Simulation summary

Compound; Symmetry; Theory; Largest paramagnetic-state d-shell local moment at long times [Bohr magnetons]; Maximum equal-time d-shell moment [Bohr magnetons]
PdAgF4; #15; PBEsol+DMFT; 0.970; 1.223